Computed values

formula  space group  method  result  lab value
HfGeS₃  P2₁/m, No. 11  HSE06+D3  computed direct band gap 1.17 eV; theoretical density 5.47 g cm⁻³  -
HgCdAsI₂  P2₁/c, No. 14  HSE06 hybrid DFT  computed direct band gap 1.81 eV  -
Ca₂O(OH)₂  P3̄m1, No. 164  r2SCAN+rVV10  computed direct band gap 4.56 eV  -
Li₃AsF₆  P1̄, No. 2  r2SCAN meta-GGA  computed direct band gap 5.45 eV  -
PtSeS  P3m1, No. 156  HSE06 hybrid DFT  computed direct band gap 1.17 eV; computed band gap with SOC 0.59 eV  -
BiScSe₃ (bismuth scandium selenide)  P2/m, No. 10  HSE06 hybrid DFT  computed direct band gap 1.90 eV  -
HgSiO2  Fd-3m  HSE06 hybrid DFT  computed direct band gap 2.24 eV; theoretical density 7.92 g cm⁻³; formation energy ΔEcp relative to the most competing phases 301 meV atom⁻¹  -
Ag₂ZrF₈ (silver zirconium fluoride)  C2/m, No. 12  r2SCAN meta-GGA  computed direct band gap 1.17 eV  -
NaB2F7  C2  DFT (PBE)  computed direct band gap 7.90 eV  -
K₂Cu₂Te₅ (potassium copper telluride)  Cmcm, No. 63  HSE06 hybrid DFT  computed direct band gap 0.44 eV  -
ordered CsHgI₂.₅Br₀.₅  C2, No. 5  HSE06 hybrid DFT  computed direct band gap 3.01 eV  -
chalcopyrite TlAgSe₂  -  PBE0  computed direct band gap 0.63 eV; theoretical density 6.67 g cm⁻³  -
Mg2GeTeBr4  R-3m  HSE06 hybrid DFT  computed direct band gap 1.14 eV  -
C2HO2NS2  P-1  r2SCAN+D4  computed direct band gap 3.41 eV  -
RbInO₂ (rubidium indium oxide)  R3̄m, No. 166  r2SCANh  computed direct band gap 3.78 eV; theoretical density 6.28 g cm⁻³; formation energy ΔEcp relative to the most competing phases -52 meV atom⁻¹  -
WO₃ (tungsten oxide)  P6̄2m, No. 189  HSE06 hybrid DFT  computed direct band gap 3.93 eV  WO3 (P21/c): smallest direct gap = 3.5 eV (direct optical gap, photoelectrochemical)